Simulation summary

fluorite-type SiO2 (space group Fm-3m) by PET-MAD-S 1.6 (machine-learned potential) => ΔE relative to C2/c 1340 meV per atom